Computed values

With r²SCAN, we obtain for an O atom (bonded to 1 In, 1 Ga and 2 Zn; 3.38 Å from the defect) at interstitial H (charge -1; as a hydroxyl; nearest metals In at 2.7 Å, Zn at 2.7 Å, Zn at 2.7 Å, Ga at 2.9 Å and Zn at 3.0 Å) in amorphous indium gallium zinc oxide with an atomic ratio of In:Ga:Zn = 2:1:2 (remark: not checked against measurements; a learned potential made the glass; metals trap two of the electrons, and in HSE06 such forms are almost never as stable as charge +1; includes a lasting rearrangement of the glass; without the cell's charged background, about 0.2 eV higher per unit of positive charge; with the core hole its sign may differ) an initial-state O 1s core-level shift (CLS) from the mean O binding energy in the defect-free film of -0.02 eV and an O 1s binding energy shift in the initial-state approximation, relative to the same atom without the defect of -0.09 eV.

Calculations on an O atom (bonded to 2 In, 1 Ga and 1 Zn; 3.93 Å from the defect) at interstitial H (charge +1; as a hydroxyl; nearest metals Zn at 2.4 Å, Zn at 2.4 Å, In at 2.5 Å, In at 2.6 Å and In at 2.7 Å) in amorphous indium gallium zinc oxide with an atomic ratio of In:Ga:Zn = 2:1:3 with r²SCAN (remark: not checked against measurements; a learned potential made the glass; without the cell's charged background, about 0.2 eV higher per unit of positive charge; with the core hole its sign may differ) yield an initial-state O 1s core-level shift (CLS) from the mean O binding energy in the defect-free film of 0.07 eV and an O 1s binding energy shift in the initial-state approximation, relative to the same atom without the defect of 0.37 eV.

With r²SCAN, we obtain for an O atom (bonded to 1 In and 2 Ga; 3.20 Å from the defect) at an O vacancy holding one H (charge +1; as H on metal; the missing O was bonded to 1 In and 2 Ga; nearest metals Ga at 1.6 Å, Ga at 2.0 Å, In at 2.5 Å, Ga at 3.3 Å and Ga at 3.6 Å) in non-crystalline In-Ga oxide of metal composition In:Ga = 1:5 (remark: not checked against measurements; a learned potential made the glass; without the cell's charged background, about 0.2 eV higher per unit of positive charge; with the core hole its sign may differ) an initial-state O 1s core-level shift (CLS) from the mean O binding energy in the defect-free film of 0.10 eV and an O 1s binding energy shift in the initial-state approximation, relative to the same atom without the defect of 0.03 eV.

Calculations on an O atom (bonded to 1 In and 2 Ga; 2.78 Å from the defect) at an O vacancy (charge 0; the missing O was bonded to 1 In, 2 Ga and 1 Zn; nearest metals In at 1.6 Å, Ga at 1.7 Å, Ga at 2.3 Å, Zn at 2.8 Å and Ga at 3.4 Å) in amorphous indium gallium zinc oxide with an atomic ratio of In:Ga:Zn = 2:3:1 with r²SCAN (remark: not checked against measurements; a learned potential made the glass; with the core hole its sign may differ) yield an initial-state O 1s core-level shift (CLS) from the mean O binding energy in the defect-free film of -0.48 eV and an O 1s binding energy shift in the initial-state approximation, relative to the same atom without the defect of 0.06 eV.

With r²SCAN, we obtain for an O atom (bonded to 1 In and 3 Zn; 1.62 Å from the defect) at interstitial H (charge -1; as a hydroxyl; nearest metals Zn at 2.2 Å, Zn at 2.4 Å, Zn at 2.5 Å, Zn at 2.5 Å and Zn at 2.6 Å) in non-crystalline In-Zn oxide of metal composition In:Zn = 1:2 (remark: not checked against measurements; a learned potential made the glass; it may ionize in a larger cell; metals trap two of the electrons, and in HSE06 such forms are almost never as stable as charge +1; includes a lasting rearrangement of the glass; without the cell's charged background, about 0.2 eV higher per unit of positive charge; with the core hole its sign may differ) an initial-state O 1s core-level shift (CLS) from the mean O binding energy in the defect-free film of 0.11 eV and an O 1s binding energy shift in the initial-state approximation, relative to the same atom without the defect of 0.09 eV.

With r²SCAN, we obtain for an O atom (bonded to 2 In and 1 Zn; 3.63 Å from the defect) at an O vacancy holding one H (charge +1; as H on metal; the missing O was bonded to 3 In; nearest metals In at 1.9 Å, In at 2.3 Å, In at 2.6 Å, Zn at 3.3 Å and Zn at 3.3 Å) in non-crystalline In-Zn oxide of metal composition In:Zn = 1:1 (remark: not checked against measurements; a learned potential made the glass; includes a lasting rearrangement of the glass; without the cell's charged background, about 0.2 eV higher per unit of positive charge; with the core hole its sign may differ) an initial-state O 1s core-level shift (CLS) from the mean O binding energy in the defect-free film of 0.19 eV and an O 1s binding energy shift in the initial-state approximation, relative to the same atom without the defect of 0.12 eV.

With r²SCAN, we obtain for an O atom (bonded to 1 In, 1 Ga and 2 Zn; to 1 In and 3 Zn without the defect; 2.80 Å from the defect) at interstitial H (charge -1; as a hydroxyl; nearest metals Zn at 2.4 Å, Zn at 2.4 Å, Zn at 2.4 Å, Ga at 2.6 Å and In at 2.7 Å) in amorphous indium gallium zinc oxide with an atomic ratio of In:Ga:Zn = 5:1:6 (remark: not checked against measurements; a learned potential made the glass; it may ionize in a larger cell; metals trap two of the electrons, and in HSE06 such forms are almost never as stable as charge +1; includes a lasting rearrangement of the glass; without the cell's charged background, about 0.2 eV higher per unit of positive charge; with the core hole its sign may differ) an initial-state O 1s core-level shift (CLS) from the mean O binding energy in the defect-free film of -0.10 eV and an O 1s binding energy shift in the initial-state approximation, relative to the same atom without the defect of 0.52 eV.

With r²SCAN, we obtain for an O atom (bonded to 3 In; 2.44 Å from the defect) at an O vacancy holding one H (charge -1; as H on metal; the missing O was bonded to 2 In and 2 Zn; nearest metals Zn at 1.8 Å, In at 1.8 Å, Zn at 2.3 Å, In at 2.3 Å and Zn at 3.3 Å) in non-crystalline In-Zn oxide of metal composition In:Zn = 2:1 (remark: not checked against measurements; a learned potential made the glass; the structure isn't a minimum in HSE06; it may ionize in a larger cell; metals trap two of the electrons, and in HSE06 such forms are almost never as stable as charge +1; without the cell's charged background, about 0.2 eV higher per unit of positive charge; with the core hole its sign may differ) an initial-state O 1s core-level shift (CLS) from the mean O binding energy in the defect-free film of -0.17 eV and an O 1s binding energy shift in the initial-state approximation, relative to the same atom without the defect of -0.07 eV.

Calculations on an O atom (bonded to 3 In; to 4 In without the defect; 2.44 Å from the defect) at an O vacancy (charge +2; the missing O was bonded to 3 In; nearest metals In at 1.8 Å, In at 2.4 Å, In at 2.5 Å, In at 3.2 Å and In at 3.3 Å) in amorphous In-Ga-Zn oxide (In:Ga:Zn = 10:1:1) with r²SCAN (remark: not checked against measurements; a learned potential made the glass; without the cell's charged background, about 0.2 eV higher per unit of positive charge; with the core hole its sign may differ) yield an initial-state O 1s core-level shift (CLS) from the mean O binding energy in the defect-free film of 0.17 eV and an O 1s binding energy shift in the initial-state approximation, relative to the same atom without the defect of -0.12 eV.

Calculations on an O atom (bonded to 2 In and 1 Ga; 3.84 Å from the defect) at an O vacancy (charge +2; the missing O was bonded to 1 Ga and 2 Zn; nearest metals Zn at 2.1 Å, Ga at 2.1 Å, Zn at 2.9 Å, In at 2.9 Å and Ga at 3.1 Å) in non-crystalline InGaZnO4 formed by cooling at 3 kelvin per picosecond with r²SCAN (remark: not checked against measurements; a learned potential made the glass; includes a lasting rearrangement of the glass; without the cell's charged background, about 0.2 eV higher per unit of positive charge; with the core hole its sign may differ) yield an initial-state O 1s core-level shift (CLS) from the mean O binding energy in the defect-free film of -0.28 eV and an O 1s binding energy shift in the initial-state approximation, relative to the same atom without the defect of 0.11 eV.

With r²SCAN, we obtain for an O atom (bonded to 3 In and 1 Ga; 3.33 Å from the defect) at interstitial H (charge -1; as a hydroxyl; nearest metals In at 2.6 Å, In at 2.6 Å, In at 2.7 Å, In at 2.7 Å and In at 3.1 Å) in non-crystalline In-Ga oxide of metal composition In:Ga = 3:1 (remark: not checked against measurements; a learned potential made the glass; metals trap two of the electrons, and in HSE06 such forms are almost never as stable as charge +1; includes a lasting rearrangement of the glass; without the cell's charged background, about 0.2 eV higher per unit of positive charge; with the core hole its sign may differ) an initial-state O 1s core-level shift (CLS) from the mean O binding energy in the defect-free film of 0.68 eV and an O 1s binding energy shift in the initial-state approximation, relative to the same atom without the defect of 0.29 eV.

With r²SCAN, we obtain for an O atom (bonded to 1 In and 3 Zn; 3.43 Å from the defect) at an O vacancy (charge 0; the missing O was bonded to 1 In, 1 Ga and 2 Zn; nearest metals In at 1.6 Å, Ga at 1.9 Å, Zn at 2.1 Å, Zn at 2.1 Å and Zn at 3.5 Å) in amorphous indium gallium zinc oxide with an atomic ratio of In:Ga:Zn = 1:3:6 (remark: not checked against measurements; a learned potential made the glass; with the core hole its sign may differ) an initial-state O 1s core-level shift (CLS) from the mean O binding energy in the defect-free film of -0.03 eV and an O 1s binding energy shift in the initial-state approximation, relative to the same atom without the defect of -0.18 eV.